Calculated properties

Formula, Symmetry, Case, Method, Remark, Result
Li₂TlAs, #225, -, GGA-PBEsol, -, bulk modulus 42 GPa
InGaZnO₄, #160, -4.5% [112̄0] uniaxial strain, r²SCAN, -, volume 11.5 Å³ per atom
Cs₃RbTeHI, #107, -, GGA-PBEsol, -, electron effective mass 0.35 electron masses
SiSe2O6, P21/c, -, r²SCAN+D3(BJ), doubtful, electron effective mass 1.44 electron masses